Calculated properties

DFT-r2SCAN run on D022 TaNi₃ (space group I4/mmm) finished: mean on-site force constant Φ_ii of Ta = 220 N/m, mean on-site force constant Φ_ii of Ni = 150 N/m
r2SCAN+rVV10 run on Ca₅Al₂Sb₆ (space group Pbam) finished: mean on-site force constant Φ_ii of Ca = 63 N/m, mean on-site force constant Φ_ii of Al = 105 N/m, mean on-site force constant Φ_ii of Sb = 97 N/m
DFT-r2SCAN run on NdP5 (space group P21/m) finished: mean on-site force constant Φ_ii of Nd = 125 N/m, mean on-site force constant Φ_ii of P = 195 N/m
DFT-r2SCAN run on Cu₂CdSiS₄ (space group I4̄2m) finished: mean on-site force constant Φ_ii of Cu = 59 N/m, mean on-site force constant Φ_ii of Cd = 92 N/m, mean on-site force constant Φ_ii of Si = 279 N/m, mean on-site force constant Φ_ii of S = 167 N/m
DFT-r2SCAN run on RbLaW₂O₈ (space group C2/m) finished: mean on-site force constant Φ_ii of Rb = 54 N/m, mean on-site force constant Φ_ii of La = 159 N/m, mean on-site force constant Φ_ii of W = 795 N/m, mean on-site force constant Φ_ii of O = 246 N/m
r2SCAN+U run on MnGeO₄ (space group Cmmm) finished: mean on-site force constant Φ_ii of Mn = 473 N/m, mean on-site force constant Φ_ii of Ge = 398 N/m, mean on-site force constant Φ_ii of O = 283 N/m
DFT-r2SCAN run on Mn₂CrGeS₆ (space group R3) finished: mean on-site force constant Φ_ii of Mn = 126 N/m, mean on-site force constant Φ_ii of Cr = 160 N/m, mean on-site force constant Φ_ii of Ge = 85 N/m, mean on-site force constant Φ_ii of S = 108 N/m
r2SCAN+rVV10 run on KLiTe (space group P4/nmm) finished: mean on-site force constant Φ_ii of K = 29 N/m, mean on-site force constant Φ_ii of Li = 34 N/m, mean on-site force constant Φ_ii of Te = 57 N/m
DFT-r2SCAN run on AgAlSe2 (space group P3m1) finished: mean on-site force constant Φ_ii of Ag = 41 N/m, mean on-site force constant Φ_ii of Al = 111 N/m, mean on-site force constant Φ_ii of Se = 119 N/m
r2SCAN+U run on ZnCoSnO4 (space group Imma) finished: mean on-site force constant Φ_ii of Zn = 145 N/m, mean on-site force constant Φ_ii of Co = 193 N/m, mean on-site force constant Φ_ii of Sn = 434 N/m, mean on-site force constant Φ_ii of O = 206 N/m
DFT-r2SCAN run on Sr₂ScAlO₅ (space group Ima2) finished: mean on-site force constant Φ_ii of Sr = 115 N/m, mean on-site force constant Φ_ii of Sc = 283 N/m, mean on-site force constant Φ_ii of Al = 446 N/m, mean on-site force constant Φ_ii of O = 194 N/m
DFT-r2SCAN run on Fe₃Si (space group Fm3̄m) finished: mean on-site force constant Φ_ii of Fe = 187 N/m, mean on-site force constant Φ_ii of Si = 126 N/m